Calculated properties

Compound & Space group & System & Method & Surface energy [J m-2] \\
\hline
monoclinic barium titanate & C2/c & (110) facet, 15.1 Å film & DFT-HSE06 & 0.43 \\